Computed values

1. Al4 Os1 Ru1 (space group P21/c), superlattice with 2/2 periodicity: PET-MAD-S 1.6 (machine-learned potential) volume 13.9 Å³ per atom
2. Ta1 Ti1 W2 (space group P4/mmm), superlattice with 1/1 periodicity: EAM (force field) volume 16.7 Å³ per atom
3. Au4 Bi1 In2 Sb1 (space group Amm2), superlattice with 2/2 periodicity: GGA-PBEsol volume 21.7 Å³ per atom
4. Al1 Fe2 Ga1 Hf2 Ir2 (space group P-4m2), superlattice with 1/1 periodicity: HSE volume 14.5 Å³ per atom